We ran r²SCAN+U+rVV10 on C14H28CoN2O12 [P-1] and found that its electron effective mass along an axis tilted 15 degrees from [1−10] is 13 mₑ and its electron effective mass along an axis tilted 10 degrees from [011] is 40 mₑ.